{"formula": "a-HfO2 with 6.7 surface OH sites per nm²", "case": "band of the bend of OH bonded to two Hf (the highest in wavenumber of 6 such; one mode per cell), cell area 1.2 nm²", "xc": "GGA-PBEsol", "remark": "such values missed their lab check in r2SCAN+rVV10; one small patch, and a learned potential made the glass", "harmonic wavenumber [cm-1]": 1293}
{"formula": "a-SiO2 with 4.1 surface OH sites per nm²", "case": "band of the bend of OH bonded to Si (mixed with the antisymmetric Si-O stretch of O bonded to two Si; the higher in wavenumber of 2 such; one mode per cell) at the reacting site before the step O-H* + O-SiH3* → (O)2SiH2* + H2 (earlier: SiH3(NiPr2) binds at O-H and loses NiPr2 as HNiPr2), cell area 1.5 nm²", "xc": "GGA-PBEsol", "remark": "such values missed their lab check in r2SCAN+rVV10; one small patch, and a learned potential made the glass", "harmonic wavenumber [cm-1]": 1131}
{"formula": "pristine Ru(0001) slab", "case": "band of the antisymmetric deformation of CH3 bonded to Si (mixed with the umbrella of CH3 bonded to N; the higher in wavenumber of 2 such; 3 modes per cell) at the reacting site after the step SiMe3* → SiMe2* + Me* (earlier: SiMe3(NMe2) dissociates at its bond to NMe2), cell area 1.0 nm²", "xc": "r2SCAN+rVV10", "remark": "such values missed their lab check in r2SCAN+rVV10; the product may have lower forms", "harmonic wavenumber (intensity-weighted mean) [cm-1]": 1423, "harmonic wavenumber with D in place of H [cm-1]": 1032}
{"formula": "β-Si3N4(0001) surface terminated with 6.0 NH2 and 6.0 NH per nm²", "case": "band of the rock of NH2 bonded to Si (the lower in wavenumber of 2 such; one mode per cell) at the reacting site after the step Ru(chd)(CO)3 → Ru(chd)(CO)2* + CO (chd = 1,3-cyclohexadiene), cell area 1.5 nm²", "xc": "GGA-PBEsol", "remark": "such values missed their lab check in r2SCAN+rVV10; the product may have lower forms", "harmonic wavenumber [cm-1]": 831}
{"formula": "alpha-Al2O3", "sg": "#167", "case": "Si_Al-Si_Al associate, charge -2, C3 symmetry, local vibrational mode: the highest of 2, 2-fold degenerate", "xc": "HSE06 at r2SCAN's lattice", "remark": "its lab check passed, but had no case like this", "harmonic wavenumber [cm-1]": 985}
{"formula": "HfZrO4", "sg": "Pc", "case": "La on Zr's site next to N on O's site, polar orthorhombic phase, Hf and Zr in alternate (001) planes, charge 0, at a 3-fold site of O, C1 symmetry, local vibrational mode: the only one, mainly a stretch of O-N", "xc": "RPBE at r2SCAN's lattice", "remark": "its lab check passed, but had no case like this; may lie within the host's longitudinal optical band", "harmonic wavenumber [cm-1]": 772}
{"formula": "otherwise hydrogen-covered silicon (110) face", "case": "loss peak (mostly the Si-H stretch of SiH bonded to three Si) in the infrared difference spectrum (after less before, reacting groups only, field normal to the surface, 20 cm-1 line width) of the step H2O(g) → OH* + H* (at two bonded surface atoms (bare Si and bare Si)), cell area 1.3 nm²", "xc": "r2SCAN+rVV10", "remark": "the product may have lower forms", "harmonic wavenumber [cm-1]": 2133}
{"formula": "rhombohedral perovskite LaAlO3", "case": "N_O-Mg_Al associate, charge +4, C1 symmetry, local vibrational mode: the highest of 4 found about its light atoms, mainly a stretch of O-N", "xc": "HSE06 at r2SCAN's lattice", "remark": "its lab check passed, but had no case like this", "harmonic wavenumber [cm-1]": 1396}
{"formula": "pristine Ir(111) slab", "case": "band of the antisymmetric deformation of CH3 bonded to N (mixed with the umbrella of CH3 bonded to N; the lower in wavenumber of 2 such; one mode per cell) at the reacting site after the step Ti(NMe2)4 → Ti(NMe2)3* + NMe2*, cell area 1.0 nm²", "xc": "GGA-PBEsol", "remark": "such values missed their lab check in r2SCAN+rVV10; the product may have lower forms", "harmonic wavenumber [cm-1]": 1306}
{"formula": "pristine Cu(100) slab", "case": "band of the rock of CH3 bonded to N (the highest in wavenumber of 4 such; one mode per cell) at the reacting site after the step SiMe3(NMe2) → SiMe3* + NMe2*, cell area 1.0 nm²", "xc": "GGA-PBEsol", "remark": "such values missed their lab check in r2SCAN+rVV10; the product may have lower forms", "harmonic wavenumber [cm-1]": 1159}
{"formula": "AlN", "case": "N_i-N_i associate, charge -1, C1 symmetry, local vibrational mode: the 3rd highest of 3 found about its light atoms", "xc": "r²SCAN", "remark": "the defect has a further local mode, which wasn't calculated", "harmonic wavenumber [cm-1]": 989, "harmonic wavenumber (¹⁵N in place of ¹⁴N at both of the defect's N) [cm-1]": 977}
{"formula": "a-InGaZnO4 with 6.9 surface OH sites per nm²", "case": "gain peak (mostly the O-H stretch of OH bonded to Ga) in the infrared difference spectrum (after less before, reacting groups only, field normal to the surface, 20 cm-1 line width) of the step O-AlCl2* + H2O → O-AlCl(OH)* + HCl (earlier: AlCl3 monomer binds at O-H and loses Cl as HCl), cell area 1.2 nm²", "xc": "r2SCAN+rVV10", "remark": "such values missed their lab check in r2SCAN+rVV10; one small patch, and a learned potential made the glass; noisy force constants; the product may have lower forms", "harmonic wavenumber [cm-1]": 3796}
{"formula": "monoclinic Ga2O3", "case": "N_O-N_O associate, charge +2, at a 3-fold site of O, Ci symmetry, local vibrational mode: the only one, mainly a stretch of N-N", "xc": "RPBE at r2SCAN's lattice", "remark": "its lab check passed, but had no case like this", "harmonic wavenumber [cm-1]": 1522}
{"formula": "monoclinic ZrO2", "sg": "P21/c", "case": "C on O's site next to N on O's site, charge +2, at a 3-fold site of O, C1 symmetry, local vibrational mode: the only one, mainly a stretch of N-C", "xc": "HSE06 at r2SCAN's lattice", "remark": "its lab check passed, but had no case like this", "harmonic wavenumber [cm-1]": 1790}
{"formula": "4H-SiC", "case": "Si_C-C_Si associate, 4H polytype, charge +1, Cs symmetry, local vibrational mode: the 4th highest of 5, mostly of atoms other than the defect's C and Si, in a phonon gap", "xc": "r²SCAN", "remark": "its lab check passed, but had no case like this", "harmonic wavenumber [cm-1]": 698, "harmonic wavenumber (¹³C in place of ¹²C at the defect's C) [cm-1]": 696, "harmonic wavenumber (¹³C in place of ¹²C at a C 1.67 Å from the defect's C) [cm-1]": 691}
{"formula": "ZnO", "case": "Na_Zn-Al_Zn associate, charge 0, C1 symmetry, local vibrational mode: the 2nd highest of 7, mainly a stretch of O-Al", "xc": "PBEsol at r2SCAN's lattice", "remark": "its lab check passed, but had no case like this", "harmonic wavenumber [cm-1]": 668}
{"formula": "GaN(10-10) passivated with one NH2 group on every outermost Ga and one H atom on every outermost N", "case": "band of the bend of NH bonded to three Ga (the higher in wavenumber of 2 such; one mode per cell) at the reacting site before the step N-H* + HfCl4 → N-HfCl3* + HCl, cell area 1.0 nm²", "xc": "GGA-PBEsol", "harmonic wavenumber [cm-1]": 1036}
{"formula": "hexagonal La2O3", "sg": "P-3m1", "case": "Sr on La's site next to interstitial H, charge 0, C1 symmetry, local vibrational mode: the 3rd highest of 3, a bend or wag of H across its bond to O", "xc": "HSE06 at r2SCAN's lattice", "remark": "may lie within the host's longitudinal optical band", "harmonic wavenumber [cm-1]": 630}
{"formula": "bare Mo(110)", "case": "band of the antisymmetric C-H stretch of CH3 bonded to N (2 modes per cell) at the reacting site before the step NMe2* + H* → HNMe2 (earlier: HNMe2 dissociates at a bond to H), 1.1 nm² cell", "xc": "rev-vdW-DF2", "remark": "such values missed their lab check in r2SCAN+rVV10", "harmonic wavenumber (intensity-weighted mean) [cm-1]": 2941}
{"formula": "Ge(001)-(2×1):H surface (termination intact outside the sites involved)", "case": "band of the scissor of BH2 bonded to two Ge (one mode per cell) at the reacting site after the step B2H6(g) → BH3* + BH3(g) (at the two atoms of one dimer (bare Ge and bare Ge)), cell area 2.6 nm²", "xc": "r2SCAN+rVV10", "remark": "the product may have lower forms", "harmonic wavenumber [cm-1]": 1053, "harmonic wavenumber with D in place of H [cm-1]": 784}
{"formula": "GaAs", "case": "O_As-Mg_Ga associate, charge -2, Cs symmetry, local vibrational mode: the 2nd highest of 3, shared by the defect's O and Mg", "xc": "PBEsol at r2SCAN's lattice", "harmonic wavenumber (64-site cell, one k-point) [cm-1]": 473}